Computed values

PBEsol run on yttrium thallium oxide (YTlO3) in R32, #155 finished: electron effective mass = 0.25 electron masses
r2SCAN+D3(BJ) run on Mo4Se5S3 in Cm, #8, +1% uniaxial strain along [010] (remark: doubtful) finished: electron effective mass = 0.79 electron masses
PBE+D3(BJ) run on potassium lithium oxide (KLi7O4) in P-43m, #215 finished: electron effective mass = 0.58 electron masses
PBEsol run on cadmium bromide (CdBr2), 2D sheet finished: electron effective mass = 0.35 electron masses
PBE run on ZrSiO4 in Cmmm, #65 finished: electron effective mass = 0.57 electron masses
PBE run on scandium gallium nitride (Sc5GaN6) in C2/m, #12, +3% shear strain between [001] and [010] (remark: doubtful: the gap is so narrow that the bands may be inverted) finished: electron effective mass = 0.24 electron masses
PBEsol run on indium aluminum nitride (InAl7N8) in P4/mmm, #123, +2% biaxial strain in the (001) plane (remark: doubtful) finished: electron effective mass = 0.37 electron masses
PBEsol run on Cd2Zn2S3Se in R3m, +3% uniaxial strain along [0001] (remark: doubtful: the gap is so narrow that the bands may be inverted) finished: electron effective mass = 0.08 electron masses
LAK run on InAl2N3 in Cc, +0.75% biaxial strain in the (010) plane finished: electron effective mass = 0.27 electron masses
PBE+D3(BJ) run on SnGe2SiO8 in C2/m, #12, +1% uniaxial strain along [001] finished: electron effective mass = 0.25 electron masses
PW91+U run on LaYO3 in P3m1 finished: electron effective mass = 1.04 electron masses
PBE run on WMoCaSrO8 in I-4, #82 (remark: doubtful) finished: electron effective mass = 3.07 electron masses